First-principles data

Na₆MnS₄ (P6₃mc) | DFT (r2SCAN) | average QTAIM atomic volume of Na: 10.1 Å^3 | average QTAIM atomic volume of Mn: 13.4 Å^3 | average QTAIM atomic volume of S: 41.0 Å^3
SrAg₂GeSe₄ (Pmn2₁) | r2SCAN+rVV10 | average QTAIM atomic volume of Ag: 23.6 Å^3 | average QTAIM atomic volume of Sr: 21.5 Å^3 | average QTAIM atomic volume of Ge: 15.2 Å^3 | average QTAIM atomic volume of Se: 32.8 Å^3
PtCu₂Zn₈ (Imm2) | DFT (r2SCAN) | average QTAIM atomic volume of Pt: 20.9 Å^3 | average QTAIM atomic volume of Cu: 14.0 Å^3 | average QTAIM atomic volume of Zn: 13.0 Å^3
Mg₂InSbN₄ (Pmn2₁) | DFT (r2SCAN) | average QTAIM atomic volume of Mg: 5.3 Å^3 | average QTAIM atomic volume of In: 15.3 Å^3 | average QTAIM atomic volume of Sb: 13.8 Å^3 | average QTAIM atomic volume of N: 17.9 Å^3
PaPt₆In (P4/mmm) | DFT (r2SCAN) | average QTAIM atomic volume of Pa: 16.1 Å^3 | average QTAIM atomic volume of Pt: 17.8 Å^3 | average QTAIM atomic volume of In: 13.7 Å^3
Th2PbC (R-3m) | DFT (r2SCAN) | average QTAIM atomic volume of Th: 24.6 Å^3 | average QTAIM atomic volume of Pb: 36.7 Å^3 | average QTAIM atomic volume of C: 16.4 Å^3
Ni₁₃Pd₂ (P1̄) | DFT (r2SCAN) | average QTAIM atomic volume of Ni: 10.8 Å^3 | average QTAIM atomic volume of Pd: 15.0 Å^3
Y₂HfN₃ (Immm) | DFT (r2SCAN) | average QTAIM atomic volume of Y: 12.7 Å^3 | average QTAIM atomic volume of Hf: 11.7 Å^3 | average QTAIM atomic volume of N: 14.5 Å^3
Ca3In2 (C2/c) | DFT (r2SCAN) | average QTAIM atomic volume of Ca: 17.5 Å^3 | average QTAIM atomic volume of In: 51.7 Å^3
RbPbPSe₄ (P2₁/m) | r2SCAN+rVV10 | average QTAIM atomic volume of Rb: 28.7 Å^3 | average QTAIM atomic volume of Pb: 25.0 Å^3 | average QTAIM atomic volume of P: 14.3 Å^3 | average QTAIM atomic volume of Se: 35.0 Å^3
TaNbNi (Ima2) | DFT (r2SCAN) | average QTAIM atomic volume of Ta: 16.8 Å^3 | average QTAIM atomic volume of Nb: 15.5 Å^3 | average QTAIM atomic volume of Ni: 14.3 Å^3
YVRu₂ (P4/mmm) | DFT (r2SCAN) | average QTAIM atomic volume of Y: 14.1 Å^3 | average QTAIM atomic volume of V: 9.7 Å^3 | average QTAIM atomic volume of Ru: 20.8 Å^3
TlCaCrF6 (Imma) | r2SCAN+U | average QTAIM atomic volume of Tl: 31.0 Å^3 | average QTAIM atomic volume of Ca: 11.9 Å^3 | average QTAIM atomic volume of Cr: 7.5 Å^3 | average QTAIM atomic volume of F: 14.8 Å^3
Fr₂LiAcBr₆ (Fm3̄m) | r2SCAN+rVV10 | average QTAIM atomic volume of Fr: 45.6 Å^3 | average QTAIM atomic volume of Li: 3.8 Å^3 | average QTAIM atomic volume of Ac: 24.5 Å^3 | average QTAIM atomic volume of Br: 41.6 Å^3
Sr₂YAg (P4mm) | DFT (r2SCAN) | average QTAIM atomic volume of Sr: 35.0 Å^3 | average QTAIM atomic volume of Y: 36.6 Å^3 | average QTAIM atomic volume of Ag: 42.9 Å^3
Pd5PtSn2 (Pbam) | DFT (r2SCAN) | average QTAIM atomic volume of Pd: 16.0 Å^3 | average QTAIM atomic volume of Pt: 18.5 Å^3 | average QTAIM atomic volume of Sn: 15.1 Å^3
Cs₂Au₂P₂S₆ (C2/m) | r2SCAN+rVV10 | average QTAIM atomic volume of Cs: 35.4 Å^3 | average QTAIM atomic volume of Au: 29.3 Å^3 | average QTAIM atomic volume of P: 11.0 Å^3 | average QTAIM atomic volume of S: 28.9 Å^3
CaPd₂Ge (Pnma) | DFT (r2SCAN) | average QTAIM atomic volume of Ca: 13.2 Å^3 | average QTAIM atomic volume of Pd: 21.7 Å^3 | average QTAIM atomic volume of Ge: 17.2 Å^3
Pt₉Cu₂In (P4/mmm) | DFT (r2SCAN) | average QTAIM atomic volume of Pt: 16.4 Å^3 | average QTAIM atomic volume of Cu: 10.0 Å^3 | average QTAIM atomic volume of In: 12.4 Å^3
KTc₂O₂F₉ (P2/c) | r2SCAN+rVV10 | average QTAIM atomic volume of K: 18.1 Å^3 | average QTAIM atomic volume of Tc: 8.9 Å^3 | average QTAIM atomic volume of O: 14.7 Å^3 | average QTAIM atomic volume of F: 13.6 Å^3
Rb₃La₂NpSe₆ (C2/m) | r2SCAN+rVV10 | average QTAIM atomic volume of Rb: 29.0 Å^3 | average QTAIM atomic volume of La: 22.4 Å^3 | average QTAIM atomic volume of Np: 22.8 Å^3 | average QTAIM atomic volume of Se: 40.4 Å^3
MgZn5Ga6 (P2/m) | DFT (r2SCAN) | average QTAIM atomic volume of Mg: 6.0 Å^3 | average QTAIM atomic volume of Zn: 15.6 Å^3 | average QTAIM atomic volume of Ga: 18.5 Å^3
ZnGa₃Al₃ (P6₃/m) | DFT (r2SCAN) | average QTAIM atomic volume of Zn: 16.4 Å^3 | average QTAIM atomic volume of Ga: 18.5 Å^3 | average QTAIM atomic volume of Al: 14.7 Å^3
Pd₅CuZn₂ (Pbam) | DFT (r2SCAN) | average QTAIM atomic volume of Pd: 15.9 Å^3 | average QTAIM atomic volume of Cu: 10.9 Å^3 | average QTAIM atomic volume of Zn: 11.0 Å^3